First-principles data

Formula & Symmetry & Functional & Speed of sound (shear waves, polycrystal) [km/s] & Debye temperature Θ_D from the average sound velocity [K] \\
\hline
monoclinic Fe2CuMn3Ge6 & #12 & PET-OMat-S (machine-learned potential) & 3.232 & 433.9 \\
Cu4Al2InBS8 & C2 & PET-OMAD-S (machine-learned potential) & 2.885 & 370.6 \\